| compound | space group | system | method | remark | zero phonon line (electron capture at charge +1) [eV] | relaxation energy (electron capture at charge +1) [eV] | mean phonon energy (electron capture at charge +1) [meV] | lower bound on the Huang Rhys factor (electron capture at charge +1) | classical barrier to nonradiative capture (electron capture at charge +1) [eV] | emission peak if radiative (electron capture at charge +1) [eV] |
|---|---|---|---|---|---|---|---|---|---|---|
| triclinic ordered GeSe0.75S0.25 | P-1 | Ru interstitial, chemically ordered alloy | HSE06 | a lower state may be missing; a charge may not be stable; this method missed its lab check on levels | 0.81 | 0.28 | 22 | 12.8 | 0.26 | 0.54 |